{"formula": "lanthanum oxyhydroxide", "sg": "P213", "lab value": "LaO(OH) (monoclinic, P21/m): density = 5360 kg/m³, or 5.36 g/cm³", "xc": "r2SCAN", "density [g/cm³]": 5.36, "cohesive energy [eV/atom]": 5.70}
{"formula": "LiRh6Si4", "sg": "P-6m2", "xc": "r2SCAN", "density [g/cm³]": 7.96, "energy above competing phases [meV/atom]": 56, "cohesive energy [eV/atom]": 5.62, "states at Fermi level [per eV per atom]": 0.38}
{"formula": "YAlN2", "sg": "I-42d", "xc": "r2SCAN", "density [g/cm³]": 4.69, "cohesive energy [eV/atom]": 5.86}
{"formula": "TaCuB4", "sg": "P6/mmm", "xc": "r2SCAN", "density [g/cm³]": 8.80, "energy above competing phases [meV/atom]": 221, "cohesive energy [eV/atom]": 6.25, "states at Fermi level [per eV per atom]": 0.24}
{"formula": "CaAg2Au3", "sg": "P6/mmm", "xc": "r2SCAN", "density [g/cm³]": 11.35, "energy above competing phases [meV/atom]": 76, "cohesive energy [eV/atom]": 3.36, "states at Fermi level [per eV per atom]": 0.31}
{"formula": "rock-salt potassium bromide", "lab value": "density = 2.75 g/cm³ (cubic, specific gravity)", "xc": "optB86b-vdW", "density [g/cm³]": 2.80}
{"formula": "ThHg3", "sg": "Fm-3m", "lab value": "ThHg3 (Ni3Sn type, P63/mmc): density = 14.39 g/cm³ (calculated from X-ray lattice parameters)", "xc": "r2SCAN", "density [g/cm³]": 14.06, "cohesive energy [eV/atom]": 2.09, "states at Fermi level [per eV per atom]": 0.425}
{"formula": "hafnium phosphide", "sg": "Fm-3m", "lab value": "HfP (hexagonal, P63/mmc): density = 9.78 g/cm³ (theoretical (X-ray) density)", "xc": "r2SCAN", "density [g/cm³]": 9.76, "energy above competing phases [meV/atom]": 76, "cohesive energy [eV/atom]": 6.23, "states at Fermi level [per eV per atom]": 0.40}
{"formula": "TiNi3-type ThPd3", "xc": "r2SCAN", "density [g/cm³]": 12.35, "energy above competing phases [meV/atom]": -100, "cohesive energy [eV/atom]": 5.50, "states at Fermi level [per eV per atom]": 0.22}
{"formula": "Na4HfMo4O16", "sg": "I41/a", "xc": "r2SCAN", "density [g/cm³]": 4.29, "energy above competing phases [meV/atom]": -6, "cohesive energy [eV/atom]": 5.55}
{"formula": "Zr2ZnGa3Al2", "sg": "I4mm", "xc": "PBEsol", "density [g/cm³]": 6.34, "states at Fermi level [per eV per atom]": 0.23}
{"formula": "Tl4BaV2O8", "sg": "R-3m", "xc": "r2SCAN+rVV10", "density [g/cm³]": 7.26, "energy above competing phases [meV/atom]": -4, "cohesive energy [eV/atom]": 5.09}
{"formula": "LiCaAl3N4", "sg": "I41/a", "xc": "r2SCAN", "density [g/cm³]": 3.07, "energy above competing phases [meV/atom]": 11, "cohesive energy [eV/atom]": 5.13}
{"formula": "CaRhSi3", "sg": "I4mm", "xc": "r2SCAN", "density [g/cm³]": 4.41, "cohesive energy [eV/atom]": 4.95, "states at Fermi level [per eV per atom]": 0.366}
{"formula": "Li3AgB4", "sg": "P-6m2", "xc": "r2SCAN+rVV10", "density [g/cm³]": 3.38, "cohesive energy [eV/atom]": 4.24, "states at Fermi level [per eV per atom]": 0.233}
{"formula": "ScHf4Ti2C", "sg": "P-3m1", "xc": "r2SCAN", "density [g/cm³]": 9.43, "cohesive energy [eV/atom]": 6.06, "states at Fermi level [per eV per atom]": 0.653}